1. BaMgRh2N2 (barium magnesium rhodium nitride) [No. 123]: WC minimum optical phonon frequency ω_min at the Γ point (imaginary modes negative) -92.18 cm-1
2. HfGeTe [No. 129]: DFT-HSE06 minimum optical phonon frequency ω_min at the Γ point (imaginary modes negative) 63.22 cm-1
3. CsNa2LaBr6 (cesium sodium lanthanum bromide) [No. 146]: DFT-r2SCAN minimum optical phonon frequency ω_min at the Γ point (imaginary modes negative) 33.28 cm-1, mean clamped-ion dielectric constant 2.830, static refractive index n(0) averaged over directions 1.682, signed birefringence (nε − nω) -0.009
4. Li2MgZnSb2 [P-4m2]: PET-OMat-S (machine-learned potential) minimum optical phonon frequency ω_min at the Γ point (imaginary modes negative) 57.64 cm-1